DFT results

crystal  space group  method  real part of the dielectric function at 633 nm  ε″(633 nm)
Nb5Ir4Pt  P4/mmm  r²SCAN  8.7  27
Sc₃NiPd₂Al₃  P6̄2m, No. 189  r²SCAN  -1.2  19
Sc₄MgCu₂Ag  R3̄m, No. 166  r²SCAN  -1.0  11
CrMnAs  P4/nmm, No. 129  r²SCAN  7.4  16
Ho₂Rh₃Ge₅  Ibam, No. 72  r²SCAN  4.2  15
Co₂Pd₂O₇  Fd3̄m, No. 227  r2SCAN+U  6.0  4.0
BaPt₆Ga₄  P6̄m2, No. 187  r²SCAN  -2.8  20
MnFe₃  Fm3̄m, No. 225  r²SCAN  0.79  13
AuCu3-type YIn₃  -  r²SCAN  -17  32
Rb₃SnSb₃  Cm, No. 8  r2SCAN+rVV10  12  5.7
Zr₄In₂CN  P3̄m1, No. 164  r²SCAN  3.2  21
La₂Rh₃Bi₂  I2₁3, No. 199  r²SCAN  2.4  15
Pd₂Pt₂Cu₅  P1̄, No. 2  r²SCAN  -9.8  21
VFeZn₂  I4/mmm, No. 139  r²SCAN  3.2  20
Co₆Zn₂CN  P4/mmm, No. 123  r²SCAN  -1.8  18
Sn  I41/amd  r²SCAN  -37  21